First-principles data

crystal  symmetry  theory  remark  result
CaYB₂S₆  R3̄, rhombohedral  r2SCAN  doubtful: the average over energy may be far from the value at the Fermi level itself, and can even change the other way  density of states within about 0.2 eV of the Fermi level 0.703 states/eV per atom
InSc₂CSn  P4/mmm, tetragonal  AM05  doubtful: it includes the strain energy of another functional's geometry  formation energy -0.34 eV/atom